{"formula": "monoclinic TiSn3S4Se4", "sg": "Pm, no. 6", "case": "+3% uniaxial strain along [010], other dimensions held", "xc": "rev-vdW-DF2", "calculated E_gap [eV]": 0.0}
{"formula": "rhombohedral MnB2GeO6", "sg": "R-3, no. 148", "case": "spins ferromagnetic", "xc": "HSE06", "calculated E_gap [eV]": 5.0}
{"formula": "trigonal In2Ga2PSb3", "sg": "P3m1, no. 156", "case": "on the lattice of In2Ga2AsSb3", "xc": "r2SCAN", "calculated E_gap [eV]": 0.0}
{"formula": "chalcopyrite copper aluminum disulfide", "case": "-0.5% biaxial strain in the (001) plane", "xc": "r2SCAN", "calculated E_gap [eV]": 2.3, "observed": "unstrained CuAlS2 (chalcopyrite, I-42d): band gap 3.5 eV"}
{"formula": "trigonal Sr3Ag2Zn2Sb4", "sg": "P-3m1, no. 164", "xc": "M06-SX", "calculated E_gap [eV]": 0.0}
{"formula": "Fe7InN2", "sg": "Fm-3m", "case": "+1.5% biaxial strain in the (001) plane, other dimensions held", "xc": "HISS", "calculated E_gap [eV]": 0.0}
{"formula": "Ti4Ta4TeSe3", "sg": "I4mm", "xc": "HSE06+D3(BJ)", "calculated E_gap [eV]": 0.0}
{"formula": "rhombohedral AuCoO2", "sg": "R-3m, no. 166", "xc": "r2SCAN", "remark": "doubtful", "calculated E_gap [eV]": 0.5}
{"formula": "monoclinic C24H14N2O2Se2", "sg": "P21/c, no. 14", "xc": "LDA", "calculated E_gap [eV]": 0.7}
{"formula": "CaK2I4", "sg": "C2/m", "xc": "HSEsol", "calculated E_gap [eV]": 4.5}
{"formula": "LaMoN3", "sg": "P21/m", "case": "-1% biaxial strain in the (001) plane", "xc": "GAM", "calculated E_gap [eV]": 1.4}
{"formula": "CrSi", "sg": "P213", "case": "+3% biaxial strain in the (110) plane, other dimensions held", "xc": "vdW-DF2", "calculated E_gap [eV]": 0.0, "observed": "unstrained CrSi (P213): band gap 0 eV (metallic, no gap)"}
{"formula": "tetragonal LaZr2Pd2", "sg": "I4/mmm, no. 139", "xc": "vdW-DF", "calculated E_gap [eV]": 0.0}
{"formula": "tetragonal IrPtPd4Au2", "sg": "I4/mmm, no. 139", "xc": "HSE06", "calculated E_gap [eV]": 0.0}
{"formula": "orthorhombic Al4GaNP4", "sg": "Imm2, no. 44", "case": "-1% uniaxial strain along [001]", "xc": "LDA", "calculated E_gap [eV]": 0.5}
{"formula": "NbPt", "sg": "P2/m", "case": "+1.12% shear strain between [001] and [010]", "xc": "PBEsol", "calculated E_gap [eV]": 0.0, "observed": "unstrained NbPt (phase not stated): band gap 0 eV (a metal, no gap)"}